Simulation summary

amine-functionalized monoclinic HfO₂(001) bearing 3.8 bridging NH₂ and 3.8 bridging OH groups per square nanometer, tricarbonyl(trimethylenemethane)ruthenium adsorbed, lateral cell area 1.06 nm², under 10 Pa of gas
functional: transition-state theory on ωB97M-V//r2SCAN+rVV10
remark: not checked against measurements; a lower, reacted state exists; the slab has a lower form
log10 of the equilibrium fractional coverage by the intact molecule at 250 °C, ignoring reactions: -7.0

bare TiN(100), reaction [CH3O]* + Mo(cht)(CO)3 → [CH3O]Mo(cht)(CO)2* + CO (Mo(cht)(CO)3 = tricarbonyl(cycloheptatriene)molybdenum) at a full inhibitor layer of trimethoxy(propyl)silane (bound by Si(nPr)(OMe)3 → SiC5H13O2* + CH3O*; 1.7 per nm²), 1.78 nm² cell, gas at 10 Pa
functional: transition-state theory on optB88-vdW//r2SCAN+rVV10
remark: not checked against measurements; a spectator ligand has slipped on or left its metal; an unconfirmed saddle; with estimated vibrations
log10 of the surface reaction rate constant relative to the adsorbed state, k in s⁻¹, T = 250 °C: -5.3

a-SiO₂ with an OH site density of 4.1 sites/nm², reaction [C2H3O2]* + Mo(PhEt)2 → [C2H3O2]Mo(PhEt)* + PhEt (Mo(PhEt)2 = bis(ethylbenzene)molybdenum) at a full inhibitor layer of acetic acid (bound by AcOH + OH* → C2H3O2* + H2O; 3.4 per nm²), less one molecule per cell,, lateral cell area 1.45 nm², under 10 Pa of gas
functional: transition-state theory on HSE06-D3(BJ)//r2SCAN+rVV10
remark: not checked against measurements; from a constrained structure, not a true saddle; one patch of a glass that a learned potential made; the constraint may raise the top; the products lie above the transition state; the slab has a lower form; with estimated vibrations
log10 γ (γ = reaction probability per collision) at 250 °C: -17.9

Ru(0001), with a quarter layer of O in hcp hollows (2×2), reaction Ru(EtCp)2 → C14H17Ru* + H* (by C-H scission, with the H going to the surface's O; Ru(EtCp)2 = bis(ethylcyclopentadienyl)ruthenium) at a full inhibitor layer of butanethiol (bound by BuSH → C4H9S* + ½ H2; 5.7 per nm²), 1.76 nm² cell, gas at 10 Pa
functional: transition-state theory on r2SCAN+rVV10
remark: not checked against measurements; from a constrained structure, not a true saddle; the final products' energy is unknown; the inhibitors move aside, over an unknown barrier; with estimated vibrations
log₁₀ of the net reaction rate per surface site (s⁻¹) at 150 °C, side reactions ignored: -51.7
log₁₀ of the net reaction rate per surface site (s⁻¹) at 250 °C, side reactions ignored: -42.0
log₁₀ of the net reaction rate per surface site (s⁻¹) at 350 °C, side reactions ignored: -35.4

bare W(110) slab, reaction Y(MeCp)3 → C18H20Y* + H* (by C-H scission; Y(MeCp)3 = tris(methylcyclopentadienyl)yttrium) at a full inhibitor layer of (dimethylamino)trimethylsilane (bound by SiMe3(NMe2) → SiC5H14N* + ½ H2; 2.0 per nm²), lateral cell area 1.48 nm², under 10 Pa of gas
functional: transition-state theory on r2SCAN+rVV10
remark: not checked against measurements; the inhibitors move aside, over an unknown barrier; with estimated vibrations
activation energy for reaction out of the adsorbed state from the Arrhenius equation at 250 °C: 1.26 eV
log10 of the first-order pre-exponential factor for reaction of the adsorbed species in s⁻¹ at 250 °C: 13.1
log10 of the surface reaction rate constant relative to the adsorbed state, k in s⁻¹, T = 250 °C: 1.0
log10(k_rev/s⁻¹) at 250 °C: 5.6
log10 γ (γ = reaction probability per collision) at 250 °C: -9.7